Calculated properties

[HSE06 ΔSCF on r²SCAN+rVV10 geometries] HfO₂(-111) (monoclinic, clean surface), surface Hf atom (bonded to 6 O, and to N of the adsorbate; 1.3 Å below the adsorbate-free surface's top heavy atom) beside intact adsorbed NMe3, coverage 0.76 × 10¹⁴ cm⁻² (remark: its lab check passed, but had no case like this; less sure for a transition metal in a compound): XPS chemical shift of Hf 4f7/2 from the substrate component = 0.08 eV